Calculated properties

Formula; Symmetry; Case; Theory; Remark; Result
trigonal ordered CdSe0.5Te0.5; P3m1; +1.6% biaxial strain parallel to (0001); PBE+D3; -; "strain energy per atom 3.452 meV atom⁻¹; mean biaxial stress (tension positive) 1.067 GPa"
rhombohedral InAlAsSb; R3m; -; PET-OMat-S (machine-learned potential); -; mean atomic volume 29.7 A^3/atom
tetragonal ordered Zr0.25Ti0.75O2; I-42m; in the unit cell of Hf3ZrO8; DFT (PBEsol); -; "⟨dNN⟩ 1.938 Å; avg. NN distance at the Ti site (4 neighbors) 1.935 Å"
monoclinic Ta2Ru2PtCo3; C2/m; -; LDA (VWN); -; near-Fermi-level density of states (DOS, window half-width ≈ 0.2 eV) 0.988 states/eV per atom
trigonal ordered In0.5Al0.5Sb; P3m1; +0.5% biaxial strain parallel to (0001); RPBE; doubtful: the gap is so narrow that the bands may be crossed or inverted; calculated bandgap energy 0.07 eV
Hf3Si3N8; R-3m; -; PET-OMat-S+D3(BJ) (machine-learned potential); -; ΔHf -1.21 eV/atom
orthorhombic In6AlGaS8; Amm2; -; rSCAN; -; calculated bandgap energy 0.96 eV
monoclinic LiPSe2; C2/m; -; WC; -; mean atomic volume 20.3 A^3/atom
tetragonal Ga3PSb2; I-4m2; -; MACE-MPA-0 (machine-learned potential); -; bulk elastic modulus 56 GPa
tetragonal ordered Mg0.2Hg0.8S; I-4; +3% uniaxial strain parallel to [110]; DFT (PBEsol); -; "strain energy per atom 2.483 meV atom⁻¹; uniaxial stress (+ tensile, − compressive) 1.117 GPa"
monoclinic ordered Sn0.2Ge0.4Si0.4; Cm; -; DFT (PBE); doubtful: the gap is so narrow that the bands may be inverted; me* 0.15 m₀
CdCl2-type NiCl2; -; -; HSE06 hybrid DFT; -; net spin moment 0.67 μB/atom